According to r²SCAN, an In atom (with a share of the trapped electrons; neighbours O at 2.11, 2.17, 2.20, 2.27 and 2.34 Å; nearest metal In at 2.87 Å; 2.09 Å from the defect) at an O vacancy (charge 0; the missing O was bonded to 3 In; nearest metals In at 1.7 Å, In at 2.1 Å, In at 3.4 Å, In at 3.6 Å and In at 3.8 Å) in amorphous indium zinc oxide with an atomic In:Zn ratio of 2:1 (remark: such values missed their lab check, which had only other elements; a learned potential made the glass; it may ionize in a larger cell) has a ¹¹⁵In quadrupolar coupling constant C_Q of 150 MHz and a quadrupolar asymmetry of 0.20. At the HSE level, the selenium–tellurium complex (Se_Si–Te_Si) in diamond cubic Si (charge +1, spin 1/2, about C3v symmetry, nucleus: Si with 3 Si at 2.33 to 2.35 Å and 1 Te at 2.57 Å, 4.83 Å from the atom with the most spin, mean of 3 alike) (remark: probably depends on the cell's size; sensitive to the k-mesh) shows a Voronoi spin population of the atom of 0.014 electrons and a local p-channel spin population (PAW-sphere projection) of 0.003 electrons. According to RPBE, Ge dangling bond back-bonded to two Ge and one O near the GeO2/Ge(001) interface (0.9 Å into the Ge from interface 1, total charge 0, reaction: Ge-H + NH3 → Ge-NH2 + H2) (remark: one path at one site in one model; the bonds that change differ from those named; an end point may not be fully relaxed; may include a change elsewhere in the stack; the path dips below its start; not checked against measurements) has an E_rel of the initial state (ref. charge-neutral passivated site alone and free NH3) of 1.36 eV. At the LAK on r²SCAN geometries level, substitutionally I-doped w-CdSe (P6₃mc), I_Se at 2.78% site fraction of the Se sublattice, 4.9×10²⁰ cm⁻³ (regular array of uncharged dopant atoms, r2SCAN+rVV10-optimized cell of the undoped host, spin-orbit effects omitted) (remark: the same calculation in HSE06 missed its lab check) shows a Fermi level relative to the valence band maximum of 2.488 eV, an energy upshift ΔE of the fundamental absorption edge of 1.162 eV, an electron effective mass from the plasma frequency of 0.339 m0 and a bare free-carrier plasmon energy of 1.41 eV. At the level of a collision-limit estimate on ωB97M-V//PBE0-D3(BJ), the gas-phase reaction [ZnCl(OAc)]2 → 2 ZnCl(OAc) (remark: not checked against measurements) shows an upper-bound log10 k(p→∞) at 300 °C, with k in s⁻¹ of 8.6. According to LAK on r²SCAN geometries, an O atom (neighbours Ga at 1.89 Å (which has 4 O), Ga at 1.93 Å (4 O), Ga at 1.98 Å (4 O); 2.02 Å from the defect) at an O vacancy (charge +2; the missing O was bonded to 3 Ga; nearest metals Ga at 2.3 Å, Ga at 2.3 Å, Ga at 2.5 Å, Ga at 3.1 Å and Ga at 3.1 Å) in Ga2O3 in the amorphous phase (remark: such values missed their lab check; a learned potential made the glass) has a ¹⁷O QCC (C_Q) of 4.84 MHz and a quadrupolar asymmetry of 0.61. According to GGA-PBEsol, polar orthorhombic (Pca21) Hf0.5Zr0.5O2 with Er on 6.25% of the cation sites and compensating vacancies on 1.56% of the O sites (uniform switching through the tetragonal structure, (001) film, ε_biax = -2%, one quasirandom Hf15Zr15Er2O63 cell) (remark: the same calculation in r2SCAN+rVV10 missed its lab check; real films switch at far lower fields) has an intrinsic coercive field for forward switching, from the steepest slope of the energy path of 9.8 MV/cm and a backward-switching intrinsic Ec, from the steepest gradient of the energy–polarization path of 7.4 MV/cm. At the B2GP-PLYP-D3(BJ)//ωB97X-D3(BJ) level, the gas-phase dissociation PtMe2(PMe3) → PtMe(PMe3) + CH3 (remark: not checked against measurements) shows a BDE at 0 K of 2.57 eV. According to r²SCAN with HSE06 band edges, tungsten substituting for strontium (W_Sr) in Aurivillius-phase SrBi2Ta2O9 [No. 36] (optimal growth conditions for doping, W at -3.29 eV and Sr at -5.01 eV on a chemical-potential scale where the pure elements are 0) (remark: not checked against measurements) has an E_f(q = +4, EF = E_VBM) of -6.48 eV, an E_f(q = +3, EF = E_VBM) of -3.85 eV, an E_f(q = +2, EF = E_VBM) of -0.77 eV, an E_f(q = +1, EF = E_VBM) of 2.56 eV, an E_f(q = 0, EF = E_VBM) of 6.29 eV and a formation energy (EF = Eg/2) of 1.05 eV. At the HSE06 on r²SCAN geometries level, an H atom (neighbours Zn at 1.73 Å (which has 3 O), In at 1.88 Å (5 O); nearest O at 2.55 and 2.67 Å) at an O vacancy with one H 2.3 Å away (charge -1; as H on metal; the missing O was bonded to 1 Ga and 3 Zn; the metals nearest to the vacant site are Ga at 1.5 Å, Zn at 1.7 Å, Zn at 1.7 Å, Zn at 2.6 Å and In at 3.4 Å) in amorphous multicomponent oxide with In, Ga and Zn cations in a mole ratio of 1:3:6 (remark: such values missed their lab check, which had only other elements; a learned potential made the glass; metals trap two of the electrons, and in HSE06 such forms are almost never as stable as charge +1) shows a ²H quadrupole coupling constant C_Q of 0.065 MHz and a quadrupolar asymmetry of 0.10. At the RPBE on r²SCAN geometries level, Ge impurity in Pd2Si [No. 189] (Δμi ≤ 0 and vacancy E_f ≥ 0 as the only bounds on the rich limits, no limits from other compounds) (remark: not checked against measurements) shows a Q_int (equilibrium, Pd-rich, from the most stable site) of 4.75 eV and a Q_int (equilibrium, Si-rich, from the most stable site) of 2.89 eV. According to RPBE on r²SCAN geometries, Y_Cu substitutional defect in amorphous Cu50Ta50 (averaged over the different sites) (remark: the same calculation in r2SCAN missed its lab check; a learned potential made the glass; only 1 site gave a value; sites were chosen for an easy hop of the host's atom) has a vacancy-hop activation energy relative to Cu self-diffusion (migration barrier difference minus binding energy) of -0.59 eV. At the PBEsol ΔSCF on r²SCAN+rVV10 geometries level, a surface Ga atom (bonded to 3 As, and to O of the adsorbate; 0.4 Å below the adsorbate-free surface's top heavy atom; one of 3 alike) beside reacted N2O (split into N2 (with no bond to the surface) and O (on Ga)) on clean GaAs(110) surface (θ = 0.74 nm⁻²) (remark: its lab check passed, but had no case like this; other products may be lower) shows a XPS chemical shift of Ga 2p3/2 from the substrate component of 0.02 eV. According to r²SCAN+rVV10, the band of the umbrella of CH3 bonded to N (mixed with the antisymmetric deformation of CH3 bonded to N; 2 modes per cell) at the reacting site before the step NMe2* → NMe* + CH3* (earlier: NMe2 is adsorbed alone) on bare Ru(0001) (1.0 nm² cell) (remark: not checked against measurements) has an IIR per cell (E ⊥ surface) of 3.1 km/mol. At the r²SCAN level, the F-43m SiGe host with manganese incorporated at 1.56% of the silicon lattice positions (3.7×10²⁰ cm⁻³) (chemically ordered alloy, periodic neutral impurities, r2SCAN lattice of the undoped host, spin-orbit coupling neglected) (remark: not checked against measurements; its carriers are neither clearly free nor bound) shows a magnetic moment per dopant atom of 3.02 Bohr magnetons, a local magnetic moment of Mn of 3.71 Bohr magnetons and a moment carried by the atoms neighbouring manganese of -0.41 Bohr magnetons. According to r²SCAN+rVV10, polar orthorhombic (Pca21) ZrO2 with Y on 6.25% of the cation sites and Mo on 3.12% of the cation sites (stress-free, one quasi-random Zr29Y2MoO64 cell, uniform polarization reversal with oxygen crossing the cation planes, through Pbcm) (remark: this method missed its lab check; real films switch at far lower fields) has an intrinsic coercive field for forward switching, from the steepest slope of the energy path of 13.7 MV/cm and a backward-switching intrinsic Ec, from the steepest gradient of the energy–polarization path of 13.7 MV/cm. According to DD-PBE0, hydrogen interstitial (H_i) in amorphous In-Ge oxide with In:Ge = 5:1 (remark: a learned potential made the glass; not checked against measurements; leaves out levels buried in the valence band; some of its traps are shallow in r2SCAN, and may ionise in a larger cell) has a SD of the filled KS defect eigenvalue over sites, q = -1, OH plus trapped electron pair of 0.30 eV. According to r²SCAN + one-dimensional multiphonon theory with HSE06 coupling, the sulfur–vacancy complex (S_O–V_O) in wurtzite ZnO [No. 186] (N↑ − N↓ equivalent to 0 μB at q = +2 and 1 μB at q = +1, higher-lying local minimum at q = +1) (remark: one charge is never the lowest (negative U); from an extrapolated curve; near or past the s-wave limit, so it only shows fast capture; such values missed their lab check badly, and real capture can be far faster) has a σn(T = 300 K) for direct multiphonon capture of an electron at a defect of charge +2 of 8.8e-14 cm². At the HSE06 on r²SCAN+rVV10 geometries level, Be-Si co-doped h-BN-like GaN (16.7% Be, 16.7% Si of cation sites), constrained to be planar (zero external stress, random alloy modelled by one Ga32Be8Si8N48 SQS) (remark: not checked against measurements) shows an energy relative to the wurtzite-type (B4) structure of 485.1 meV per formula unit. At the r²SCAN+rVV10 level, a free-standing rutile (P42/mnm) TiO2(110) slab with 6 cation layers (p(2×1), clean surfaces, 2 substitutional Sm at Ti sites with 1 O vacancy per 38 Å² cell, dopants in the middle of the film) (remark: not checked against measurements; the k-mesh can miss a band edge; 4f levels left out) shows an ionisation energy on the higher-vacuum-level side of 7.87 eV, an ionization energy of the surface with the lower vacuum level of 7.42 eV, an electron affinity (E_vac − EC), higher-E_vac face of 5.66 eV, an electron affinity (EA) on the lower-vacuum-level side of 5.21 eV and a theoretical band gap (counting any surface states) of 2.21 eV. At the r²SCAN+rVV10 level, layered hexagonal (held flat) AlN with Mg on 8.33% of the cation sites and Si on 8.33% of the cation sites (clamped to the wurtzite phase's (0001) plane at 0% biaxial strain, one quasi-random Al40Mg4Si4N48 cell) shows a volume per cation site of 18.45 Å3, a c/a lattice parameter ratio of 1.417 and an average in-plane stress (positive = tensile, negative = compressive) of -33.1 GPa. According to ωB97M-V/SMD//B3LYP-D4, the aqueous cleavage of the Si-P bond of SiH2(OH)-PH2 (a cluster model of phosphorus-doped silicon) by F⁻ with NH4⁺ (with 3 extra water molecules treated explicitly, 1 mol L⁻¹ preassembled etchant, via an associative pathway) (remark: this method missed its lab check) has a ΔG of the reactant complex vs. separated reactants (25 °C) of 18.7 kJ/mol, a Gibbs free energy change at 25 °C from the separated reactants to transition state 1 (Si-F bond-forming step) of 37.3 kJ/mol, a free energy of intermediate 1 (adduct) at 25 °C with respect to the separated reactants of 29.4 kJ/mol, a ΔG of TS2 vs. separated reactants (Si–P cleavage, 25 °C) of 43.1 kJ/mol, a relative free energy of the bond-cleaved second intermediate bearing a new group on its center (25 °C, sum of isolated reactants set to zero) of 27.3 kJ/mol and a ΔG of the product complex vs. separated reactants (25 °C) of -51.4 kJ/mol. According to RPBE, an O vacancy close to the SiO2/Si0.25Ge0.75(001) interface, with unstrained Si0.25Ge0.75 (0.1 Å into the Si0.25Ge0.75 from interface 1, total charge 0, reaction: Si-Si + HF → Si-F + H-Si) (remark: one path at one site in one model; an end point may not be fully relaxed; the path dips below its end; not checked against measurements) has an EFS relative to neutral site + HF(g) of 0.60 eV. At the r²SCAN with a full core hole level, an O atom (neighbours Ga at 1.88 Å (which has 3 O), In at 2.07 Å (5 O), In at 2.10 Å (6 O); 2.94 Å from the defect) at an O vacancy (charge 0; the missing O was bonded to 2 In, 1 Ga and 1 Zn; nearest metals Ga at 1.4 Å, In at 2.0 Å, In at 2.2 Å, Zn at 2.6 Å and Ga at 3.2 Å) in amorphous multicomponent oxide with In, Ga and Zn cations in a mole ratio of 3:1:1 (convolved with a 1 eV broadening function, energies calibrated on the observed peak of ZnO) (remark: such values missed their lab check; a learned potential made the glass; it may ionize in a larger cell) shows an O K-edge absorption threshold (taken at a cross-section of 0.25 Mb) of 531.37 eV, an O K-edge XAS intensity-weighted average energy (IWAE, 528–548 eV) of 538.68 eV, an energy position of peak 1 of 2 in the O K-edge X-ray absorption near-edge structure of 533.0 eV and an energy of the 2nd of 2 maxima in the oxygen K-edge X-ray absorption spectrum of 538.4 eV. According to r²SCAN+rVV10, the reaction Si-Si + H2S → Si-SH + H-Si of one molecule with one Si-Si bond in hydrogenated amorphous silicon, with 10% H (modelled as H12Si108) (at one 2.35 Å bond picked for a low transition state, with the attacked Si bonded to 4 Si, and the leaving Si to 4 Si at angles of 99°, 104° and 119° to the bond) (remark: a learned potential made the glass; some cells of the glass have a lower form) has a ZPE correction to the energy of the unreacted molecule next to the bond (relative to the free gas and bare glass) of 0.07 eV. At the HSE06 ΔSCF on r²SCAN geometries level, a hydroxyl's O at interstitial H (charge -1; with two electrons trapped on metals) in amorphous Ga-Zn oxide (Ga:Zn = 1:2) (remark: a learned potential made the glass; some sites may ionize in a larger cell; some sites aren't minima in HSE06; most sites include a lasting rearrangement of the glass; most sites are probably less stable than at charge +1) shows a 1σ spread of the O 1s core-level binding-energy shift over 32 sites of 0.57 eV. At the PBE0-D3(BJ)/SMD//B3LYP-D4 level, Si–N bond cleavage in the silicon nitride cluster model Si(NHSiH3)(OH)2-NHSiH3 by two HF molecules in aqueous solution (with 3 extra water molecules treated explicitly, 1 mol L⁻¹ preassembled etchant, via an associative pathway) (remark: this method missed its lab check) shows a ΔG of the reactant complex vs. separated reactants (25 °C) of 11.5 kJ/mol, a Gibbs free energy change at 25 °C from the separated reactants to transition state 1 (Si-F bond-forming step) of 49.1 kJ/mol, a free energy of intermediate 1 (adduct) at 25 °C with respect to the separated reactants of -0.7 kJ/mol, a relative Gibbs energy of the adduct INT2 (25 °C, separated reactants as zero) of -1.8 kJ/mol, a ΔG of TS2 vs. separated reactants (Si–N cleavage, 25 °C) of 4.7 kJ/mol and a ΔG of the product complex vs. separated reactants (25 °C) of -41.0 kJ/mol. At the LAK on r²SCAN geometries level, an In atom (neighbours O at 2.08, 2.10, 2.18, 2.25, 2.30 and 2.55 Å; nearest metal Ga at 3.11 Å; 2.35 Å from the defect) at an O vacancy with one H 2.4 Å away (charge 0; as H on metal; the missing O was bonded to 1 In and 2 Ga; the metals nearest to the vacant site are In at 1.8 Å, In at 2.4 Å, Ga at 2.6 Å, Zn at 3.0 Å and Ga at 3.5 Å) in amorphous multicomponent oxide with In, Ga and Zn cations in a mole ratio of 2:1:1 (remark: not checked against measurements; a learned potential made the glass; the isotropic part lacks core polarization; this form is never the stable one in HSE06) shows an a_iso(¹¹⁵In) of -45.1 MHz, a smallest-magnitude principal value of the ¹¹⁵In hyperfine tensor of -27.1 MHz, a middle eigenvalue of the In-115 hyperfine matrix (ordered by magnitude) of -52.6 MHz and a principal ¹¹⁵In hyperfine coupling constant of greatest magnitude of -55.5 MHz. According to r²SCAN-D4/SMD//B3LYP-D4 with no outer waters, the aqueous conversion of [Au(C3H2O4)(OH)(H2O)] (square planar, singlet, ligand bound by 2 carboxyl O) to [Au(C3H3O4)(OH)2] (square planar, singlet, ligand bound by 2 carboxyl O, protonated at carboxyl O) (balanced by liquid water; ligand, in any protonation state: malonate) (remark: not checked against measurements) has a standard Gibbs free energy change at 25 °C of 16.3 kJ/mol. At the r²SCAN on HSE06 geometries level, Y on Al's site next to interstitial O in α-Al2O3 [R-3c] (charge +1, spin 1/2, about C1 symmetry, nucleus: Al with 6 O at 1.79 to 2.09 Å, 2.71 Å from the atom with the most spin) shows a ²⁷Al CQ of 4.05 MHz and a Voronoi spin population of the atom of 0.001 electrons. At the r²SCAN level, B on Si's site near the interface of pseudomorphic Si0.75Ge0.25 on Si(001) (3.4 Å into the Si0.75Ge0.25 from interface 1) (remark: one site in one model; shallow levels aren't counted) shows a q (E_VBM ≤ EF ≤ E_CBM, Si0.75Ge0.25) of -1 e. According to HSE, palladium substituting for gallium (Pd_Ga) in zinc-blende GaP (charge 0, spin 3/2, about Td symmetry, nucleus: Pd with 4 P at 2.36 Å, part of the defect and with the most spin) (remark: the ground state is unsure) has a Voronoi spin population of the atom of 0.918 electrons, a s-orbital spin population in the atom's PAW sphere of -0.004 electrons, a local p-channel spin population (PAW-sphere projection) of 0.069 electrons and a Nd↑ − Nd↓ in the atom's PAW sphere of 0.654 electrons.